First-principles data

slab model of the antipolar orthorhombic Pbca Hf<sub>0.5</sub>Zr<sub>0.5</sub>O<sub>2</sub> (011) surface (free-standing, 8 cation layers), 10.0 x 5.2 x 5.1 Å reference cell for hkl, interleaved Hf and Zr planes, top and bottom surfaces each with 3 H<sub>2</sub>O adsorbed per 73 Å² cell; r2SCAN+rVV10 (remark: not checked against measurements; sensitive to the arrangement of H); percent change in the distance between cation planes 7 and 8 with respect to the bulk (counting from the side with the higher vacuum level) -4.2 %